First-principles data

Sn substituting for Al (10-fold site) in LaAl (Cmcm) (1 in 16) was studied in DFT-PBEsol, where its energy of substitution equals -0.64 eV.
Within DFT-r2SCAN, the (11-20) surface plane of Ge2 Sr1 (R-3m) (6.2 Å film) is found to have a nearest-neighbor distance averaged over all atoms of 2.695 Å, a z_max − z_min of the slab's atomic positions of 4.530 Å and a smallest interatomic separation of 2.469 Å.